DFT results

amorphous InGaZnO4 of low density (5.24 g/cm³), O atom (bonded to 1 In and 2 Ga at 1.82 to 2.07 Å), defect-free, quenched sample 5
functional: r²SCAN
remark: such values missed their lab check; a learned potential made the glass
NQCC C_Q for ¹⁷O: 5.79 MHz
η (EFG): 0.32

amorphous In-Zn-O with In:Zn = 1:5, O atom (bonded to 4 Zn at 1.91 to 1.99 Å), defect-free quenched configuration #1
functional: r²SCAN
remark: such values missed their lab check; a learned potential made the glass; the sign means little, as η is near 1
NQCC C_Q for ¹⁷O: 1.37 MHz
η (EFG): 1

amorphous phase of In-Ga-Zn-O with 1:3:2 cation stoichiometry, O atom (neighbours Ga at 1.83 Å (which has 4 O), Ga at 1.87 Å (4 O), Zn at 1.95 Å (3 O); 3.08 Å from the defect) at interstitial H (charge -1; as H on metal; nearest metals Zn at 1.7 Å, Zn at 1.7 Å, Ga at 2.8 Å, Ga at 3.0 Å and Ga at 3.4 Å)
functional: r²SCAN
remark: such values missed their lab check; a learned potential made the glass; usually not the lowest form at this charge; the sign means little, as η is near 1
NQCC C_Q for ¹⁷O: 5.49 MHz
η (EFG): 0.92

amorphous Ga-Zn-O with Ga:Zn = 1:2, O atom (bonded to 1 Ga and 3 Zn; 2.76 Å from the defect) at interstitial H (charge -1; as a hydroxyl; nearest metals Ga at 2.3 Å, Zn at 2.4 Å, Ga at 2.7 Å, Ga at 2.8 Å and Zn at 2.9 Å)
functional: r²SCAN
remark: such values missed their lab check; a learned potential made the glass; metals trap two of the electrons, and in HSE06 such forms are almost never as stable as charge +1
NQCC C_Q for ¹⁷O: 1.94 MHz
η (EFG): 0.53

amorphous phase of In-Ga-Zn-O with 2:1:1 cation stoichiometry, O atom (bonded to 2 In, 1 Ga and 2 Zn; to 2 In, 1 Ga and 1 Zn without the defect; 1.79 Å from the defect) at an O vacancy (charge +2; the missing O was bonded to 1 In, 1 Ga and 2 Zn; nearest metals Zn at 1.9 Å, Ga at 2.0 Å, In at 2.0 Å, Zn at 2.7 Å and Zn at 3.7 Å)
functional: LAK on r2SCAN geometries
remark: such values missed their lab check; a learned potential made the glass; includes a lasting rearrangement of the glass
NQCC C_Q for ¹⁷O: -3.53 MHz

amorphous In-Ga-Zn oxide (In:Ga:Zn = 2:2:1), O atom (bonded to 3 Ga at 1.83 to 1.89 Å), defect-free, quenched sample 2
functional: HSE06 on r2SCAN geometries
remark: such values missed their lab check; a learned potential made the glass
NQCC C_Q for ¹⁷O: 5.37 MHz

amorphous Ga-Zn-O with Ga:Zn = 1:5, O atom (bonded to 1 Ga and 3 Zn at 1.86 to 2.19 Å), defect-free quenched configuration #1
functional: r²SCAN
remark: such values missed their lab check; a learned potential made the glass
NQCC C_Q for ¹⁷O: -2.20 MHz
η (EFG): 0.61

amorphous phase of In-Ga-Zn-O with 10:1:1 cation stoichiometry, O atom (bonded to 3 In and 1 Zn; 3.50 Å from the defect) at interstitial H (charge -1; as H on metal; nearest metals In at 1.8 Å, In at 2.7 Å, In at 2.7 Å, In at 3.1 Å and In at 3.1 Å)
functional: r²SCAN
remark: such values missed their lab check; a learned potential made the glass; usually not the lowest form at this charge
NQCC C_Q for ¹⁷O: -2.10 MHz
η (EFG): 0.54

amorphous In-Ga-O with In:Ga = 1:1, O atom (bonded to 2 In and 1 Ga; to 3 In and 1 Ga without the defect; 1.46 Å from the defect) at interstitial H (charge +1; as a hydroxyl; nearest metals Ga at 2.4 Å, In at 2.7 Å, Ga at 2.8 Å, In at 2.9 Å and In at 3.1 Å)
functional: r²SCAN
remark: such values missed their lab check; a learned potential made the glass; includes a lasting rearrangement of the glass
NQCC C_Q for ¹⁷O: 2.52 MHz
η (EFG): 0.74

amorphous phase of In-Ga-Zn-O with 2:1:2 cation stoichiometry, O atom (bonded to 2 In and 2 Zn at 2.01 to 2.28 Å), defect-free quenched configuration #1
functional: r²SCAN
remark: such values missed their lab check; a learned potential made the glass
NQCC C_Q for ¹⁷O: 3.67 MHz
η (EFG): 0.25

amorphous phase of In-Ga-Zn-O with 3:1:2 cation stoichiometry, O atom (bonded to 1 In and 3 Ga at 1.95 to 2.26 Å), defect-free quenched configuration #2
functional: r²SCAN
remark: such values missed their lab check; a learned potential made the glass
NQCC C_Q for ¹⁷O: 1.69 MHz
η (EFG): 0.63

amorphous In-Ga-O with In:Ga = 3:1, O atom (bonded to 4 In; 2.63 Å from the defect) at interstitial H (charge -1; as a hydroxyl; nearest metals In at 2.5 Å, In at 2.7 Å, In at 2.7 Å, In at 2.7 Å and In at 2.8 Å)
functional: LAK on r2SCAN geometries
remark: such values missed their lab check; a learned potential made the glass; it may ionize in a larger cell; metals trap two of the electrons, and in HSE06 such forms are almost never as stable as charge +1
NQCC C_Q for ¹⁷O: 2.81 MHz